{"compound": "BaSO4", "space_group": "Pnma", "system": "at 300 K", "method": "r2SCAN meta-GGA", "lattice thermal conductivity along the a axis within a single 100 nm grain [W m⁻¹ K⁻¹]": 1.1, "b-axis lattice thermal conductivity of a single 100 nm grain [W m⁻¹ K⁻¹]": 0.98, "intragranular κ_lat along the c axis (grain size 100 nm) [W m⁻¹ K⁻¹]": 0.83}
{"compound": "BiSrS₂F", "space_group": "P4/nmm, #129", "system": "vacancy on the Bi sublattice (V_Bi)", "method": "HSE06 hybrid DFT", "remark": "By its imaginary polar vibration the perfect crystal would distort at 0 K, and these numbers are for the undistorted form", "(3+/+) transition level above the valence band [eV]": 0.27, "(3+/+) transition level below the conduction band [eV]": 0.95, "(+/-) transition level above the valence band [eV]": 0.73, "(+/-) transition level below the conduction band [eV]": 0.49}
{"compound": "Hf7TiO16", "space_group": "P1", "system": "N on O's site, site 1a at 0.88 0.13 0.76, in the growth that favours it most", "method": "r²SCAN with HSE06 band edges", "charge-state +2 formation energy (EF at the VB maximum) [eV]": 0.03, "charge-state 0 formation energy (EF at the VB maximum) [eV]": 3.08, "charge-state -1 formation energy (EF at the VB maximum) [eV]": 4.54}
{"compound": "CoScSb", "space_group": "F-43m, #216", "method": "r²SCAN + spin-orbit coupling", "magneto-crystalline anisotropy energy density K_MCA [MJ/m³]": -0.45, "E_MAE [meV per magnetic atom]": -0.16}
{"compound": "Ce₂LaO₄Br", "space_group": "P2/m, #10", "method": "HSE06 hybrid DFT", "calculated Eg [eV]": 1.90}
{"compound": "NbV2Au2", "space_group": "I4/mmm", "method": "r2SCAN meta-GGA", "remark": "The state that began with all its spins parallel has lost its moments, and lies 141 meV per spin above this order in r2SCAN, which is far less than parallel spins do in the model. So its spins don't follow the model, and none of these values can be relied on", "asymptotic Curie temperature [K]": -1260}
{"compound": "C16H12", "space_group": "P21/c", "method": "r²SCAN+rVV10 shifted to the HSE06 gap", "V-number": 9.6}
{"compound": "GeSb2Se4", "space_group": "R-3m", "system": "electrons", "method": "HSE06 + spin-orbit coupling", "(S²σ/τ)_max at T = 900 K [×10¹⁰ W/(m K² s)]": 72}
{"compound": "Co₀.₂₅Zn₀.₇₅TiO₃", "space_group": "R-3, #148", "system": "configurationally random alloy", "method": "r²SCAN+U", "energy of mixing [meV per atom]": 0.6, "regular-solution coefficient of the mixing energy [eV per shared site]": 0.016, "net spin magnetic moment per atom [Bohr magnetons per atom]": 0.00}
{"compound": "KGdP4O12", "space_group": "C2/c", "method": "r²SCAN + spin-orbit coupling", "magneto-crystalline anisotropy energy density K_MCA [MJ/m³]": 0.070, "E_MAE [meV per magnetic atom]": 0.10}
{"compound": "MgRhIrO6", "space_group": "P-31c", "system": "193Ir Mössbauer spectrum", "method": "r2SCAN meta-GGA", "nuclear quadrupole splitting of Ir [mm/s]": 2.07, "electric field gradient Vzz at Ir [×10²¹ V/m²]": 13.4, "Ir quadrupolar asymmetry parameter ηQ": 0.00}
{"compound": "hexagonal GST-147", "space_group": "P-3m1, #164", "system": "p-type transport", "method": "r²SCAN + spin-orbit coupling", "remark": "The undoped crystal's own electrons and holes change the coefficient by 10 μV/K or more up to 10¹⁸ per cm³ at 300 K, up to 10¹⁹ at 600 K and up to 10²⁰ at 900 K, and the second set's often at heavier doping and lower temperature too. Those values hang on the gap, and on giving electrons and holes the same relaxation time. r2SCAN usually makes a gap too narrow. HSE06 gives these bands a gap of 0.10 eV", "(S²σ/τ)_max at T = 600 K [×10¹⁰ W/(m K² s)]": 34, "(S²σ/τ)_max at T = 900 K [×10¹⁰ W/(m K² s)]": 42}